Computed values

formula & symmetry & system & method & remark & result & experiment \\
\hline
hexagonal dinickel germanide & P6$_3$/mmc & fixed Ni$_2$In cell & DFT-PBE & - & density of states within about 0.2 eV of the Fermi level 0.811 states/eV per atom; largest spin moment on one atom 0.000 μB & - \\
tetragonal Cu$_3$MgO$_4$ & P4mm & - & DFT (LDA) & - & density of states within about 0.2 eV of the Fermi level 0.393 states/eV per atom & - \\
cubic germanium & Ia$\bar{3}$ & pressure: 3 GPa & GFN1-xTB (tight binding) & - & density of states within about 0.2 eV of the Fermi level 0.172 states/eV per atom & - \\
YAl2 & Fd-3m & at 1 GPa & LAK & - & density of states within about 0.2 eV of the Fermi level 0.514 states/eV per atom & - \\
orthorhombic BiIn$_2$Br & Imm2 & biaxially strained by +2.25% in the (001) plane & DFT-PBE & - & density of states within about 0.2 eV of the Fermi level 0.336 states/eV per atom; mean Fermi velocity 6.340 10⁵ m/s & - \\
orthorhombic MoNbN$_2$ & Pmm2 & biaxially strained by -3.6% in the (001) plane & LDA (VWN)+SOC & - & density of states within about 0.2 eV of the Fermi level 0.359 states/eV per atom & - \\
hexagonal Tl$_2$Ba & P6$_3$/mmc & - & DFT-PBE & doubtful & density of states within about 0.2 eV of the Fermi level 0.179 states/eV per atom & - \\
Se & Pm-3m & - & vdW-DF-cx & - & density of states within about 0.2 eV of the Fermi level 0.516 states/eV per atom; mean Fermi velocity 15.77 10⁵ m/s & - \\
orthorhombic GeSiCSn & Pmm2 & - & TPSS & - & density of states within about 0.2 eV of the Fermi level 0.277 states/eV per atom; mean Fermi velocity 8.338 10⁵ m/s & - \\
orthorhombic Ga$_2$Sb$_3$N$_4$As & Imm2 & fixed Ga$_2$Al$_3$N$_4$As cell & DFT-PBEsol & doubtful & density of states within about 0.2 eV of the Fermi level 0.306 states/eV per atom & - \\
Co3Fe & Pm-3m & - & DFT-PBE & - & density of states within about 0.2 eV of the Fermi level 1.054 states/eV per atom; mean Fermi velocity 3.021 10⁵ m/s; spin polarisation near the Fermi level -54.44 %; largest spin moment on one atom 2.542 μB & - \\
orthorhombic TaScB$_2$ & Pmn2$_1$ & - & DFT-PBEsol & - & density of states within about 0.2 eV of the Fermi level 0.512 states/eV per atom & - \\
monoclinic Ni$_2$PtCoSi$_4$ & Pm & - & rSCAN & - & density of states within about 0.2 eV of the Fermi level 0.264 states/eV per atom & - \\
cubic tricadmium diphosphide & Pn$\bar{3}$m & - & DFT-r2SCAN & doubtful & density of states within about 0.2 eV of the Fermi level 0.050 states/eV per atom & - \\
ScGaGe & P63/mmc & - & DFT-PBEsol & - & density of states within about 0.2 eV of the Fermi level 0.547 states/eV per atom & - \\
rhombohedral Ta$_2$NbTi$_2$C$_5$ & R3m & biaxially strained by +1% in the (10$\bar{1}$0) plane & DFT-PBE & - & density of states within about 0.2 eV of the Fermi level 0.314 states/eV per atom; energy relative to the unstrained cell 4.023 meV/atom; mean in-plane stress, positive in tension 5.962 GPa & - \\
orthorhombic PtSi & Pnma & -1% uniaxial strain along [010] & DFT-PBE & - & density of states within about 0.2 eV of the Fermi level 0.247 states/eV per atom; energy relative to the unstrained cell 0.843 meV/atom; uniaxial stress, positive in tension -1.602 GPa & - \\
cubic zirconium mononitride & - & - & DFT-r2SCAN & - & density of states within about 0.2 eV of the Fermi level 0.320 states/eV per atom; mean Fermi velocity 10.54 10⁵ m/s & - \\
MoSi2-type Ni$_2$Ta & - & biaxially strained by +2.25% in the (100) plane & DFT-r2SCAN & - & density of states within about 0.2 eV of the Fermi level 0.420 states/eV per atom; mean Fermi velocity 4.254 10⁵ m/s; energy relative to the unstrained cell 8.691 meV/atom; mean in-plane stress, positive in tension 4.967 GPa & - \\
rhombohedral ordered Sn$_{0.5}$Ge$_{0.5}$ & R$\bar{3}$m & biaxially strained by +1% in the (0001) plane & revTPSS & - & density of states within about 0.2 eV of the Fermi level 0.181 states/eV per atom; mean Fermi velocity 5.180 10⁵ m/s; energy relative to the unstrained cell 1.610 meV/atom; mean in-plane stress, positive in tension 0.870 GPa & - \\
cubic GaNiPdCu & F$\bar{4}$3m & pressure: 10 GPa & LAK & - & density of states within about 0.2 eV of the Fermi level 0.498 states/eV per atom; mean Fermi velocity 5.854 10⁵ m/s & - \\
hexagonal WSi & P$\bar{6}$m2 & - & DFT-PBE & - & density of states within about 0.2 eV of the Fermi level 0.324 states/eV per atom; mean Fermi velocity 4.872 10⁵ m/s; Drude plasma energy (mean over directions) 3.771 eV; Drude plasma energy (in the basal plane) 3.408 eV; Drude plasma energy (along c) 4.408 eV; resistivity times mean free path, ρλ (mean over directions) 18.23 10⁻¹⁶ Ω m² & - \\
NbSe2 & R-3m & - & r²SCAN+rVV10 & - & density of states within about 0.2 eV of the Fermi level 0.619 states/eV per atom; mean Fermi velocity 4.358 10⁵ m/s & - \\
BaPbNb2O6 & P4/mmm & on the lattice of BaPbTi2O6 & LDA+U & doubtful & density of states within about 0.2 eV of the Fermi level 0.258 states/eV per atom & - \\
orthorhombic NiFeB$_2$ & Pmn2$_1$ & - & WC & doubtful & density of states within about 0.2 eV of the Fermi level 0.361 states/eV per atom & - \\
In2AuSn & P-3m1 & - & DFT-PBE & - & density of states within about 0.2 eV of the Fermi level 0.456 states/eV per atom; mean Fermi velocity 9.194 10⁵ m/s & - \\
tetragonal indium(III) antimonide & P4/mmm & - & DFT-r2SCAN & - & density of states within about 0.2 eV of the Fermi level 0.511 states/eV per atom; mean Fermi velocity 10.97 10⁵ m/s & - \\
rhombohedral SbAlPAs & R3m & - & DFT-PBE & - & density of states within about 0.2 eV of the Fermi level 0.056 states/eV per atom & - \\
B20 manganese silicide & - & - & DFT-PBEsol & - & density of states within about 0.2 eV of the Fermi level 0.673 states/eV per atom; spin polarisation near the Fermi level -38.60 %; largest spin moment on one atom 0.953 μB & ordered moment 0.4 μB (B20, for Mn, approximate, low-temperature helical phase) \\
hexagonal NbSiC$_2$ & P6$_3$mc & - & DFT-PBEsol & - & density of states within about 0.2 eV of the Fermi level 0.410 states/eV per atom & - \\
monoclinic VTi$_2$CrC$_4$ & C2/m & biaxially strained by +1.6% in the (100) plane & DFT (LDA) & - & density of states within about 0.2 eV of the Fermi level 0.515 states/eV per atom & - \\
monoclinic PtTiSe$_4$ & P2/m & fixed ZrPtSe$_4$ cell & optB88-vdW & doubtful & density of states within about 0.2 eV of the Fermi level 0.239 states/eV per atom & - \\